With PBEsol+DMFT, we obtain for a S-for-O substitution (S$_{\mathrm{O}}$) (site 2 of 4) in m-LaVO$_{4}$ (1 in 16) a largest screened d-shell local moment in the paramagnetic phase of 0.000 μB and a largest unscreened (instantaneous) d-shell local moment of 1.526 μB.
With PBEsol+DMFT, we obtain for MnGaB (#65) a largest screened d-shell local moment in the paramagnetic phase of 0.368 μB, a largest unscreened (instantaneous) d-shell local moment of 1.879 μB and a quasiparticle mass enhancement of 1.488.
With PBEsol, we obtain for a neutral vacant Cs site (VCs) in Cs$_{2}$K$_{2}$HgAs$_{2}$ (#166) (28-atom cell, from the pure elements) a formation energy E$_{f}$ of 1.5 eV.
Calculations on a neutral vacant N site (VN) (3-fold site) in Hf$_{3}$N$_{2}$O$_{3}$ (#36) (32-atom cell, from the pure elements) with r2SCAN+D3(BJ)-ATM (remark: doubtful: it includes the strain energy of another functional's geometry) yield a formation energy E$_{f}$ of 5.1 eV.